According to r²SCAN molecular dynamics, the recoil ejection of Cl from the surface of 1L MoS2 + 2.9 Cl nm⁻² (1.40 nm² slab at 0 K, Cl launched at 4.789 eV along the outward normal from 4.29 Å below the top atom, 2 bonds to substrate Mo, single run) has a force on chlorine directed back towards the surface at 10.26 fs of 2.12 eV/Å, a force on chlorine directed back towards the surface at 22.49 fs of 2.36 eV/Å, a force on chlorine directed back towards the surface at 37.43 fs of 1.69 eV/Å, a force on chlorine directed back towards the surface at 55.65 fs of 0.72 eV/Å, a force on chlorine directed back towards the surface at 76.33 fs of 0.46 eV/Å and a force on chlorine directed back towards the surface at 99.82 fs of 0.42 eV/Å.